Calculated properties

YPd2Sn, (110) film, about 7 Å thick, with Ni for the outermost Pd by hybrid DFT (HSE06) => theoretical band gap 0.00 eV
hexagonal Zn₂Sr in P6₃/mmc, No. 194, (101̄0) facet, 10.0 Å slab by HSE12s => theoretical band gap 0.00 eV
monoclinic ZnCdS₂ in Cm, No. 8, (010) facet, 5.9 Å slab by HISS => theoretical band gap 3.49 eV
Zn2In2PNO2 in Pm by DFT-PBEsol => theoretical band gap 0.00 eV
monoclinic Hg₂Cd₂STe₃ in Cm, No. 8, (010) facet, 4.5 Å slab by hybrid DFT (HSE06) => theoretical band gap 2.33 eV
orthorhombic GaAu in Pnma, No. 62 by hybrid DFT (HSE06) => theoretical band gap 0.00 eV; vs expt.: band gap 0 eV (B31, a metal, no gap)
La6In2N, (111) film, about 12 Å thick (on the ordered crystal's own axes) by HSE03 => theoretical band gap 0.00 eV
Y2PdGe2 in P4/mbm, (100) surface, 6.8 Å film by hybrid DFT (HSE06) => theoretical band gap 0.00 eV
trigonal In₂AgAuPd in P3m1, No. 156 by hybrid DFT (HSE06) => theoretical band gap 0.00 eV
B2 neptunium arsenide, (110) facet, 14.6 Å slab by DFT-PBEsol => theoretical band gap 0.00 eV
tetragonal Co₂CaSb₂ in I4/mmm, No. 139, (101) facet, 11.8 Å slab by DFT (r2SCAN) => theoretical band gap 0.00 eV
rhombohedral PbSnAlNaO₆ in R3, No. 146 by hybrid DFT (HSE06) => theoretical band gap 2.37 eV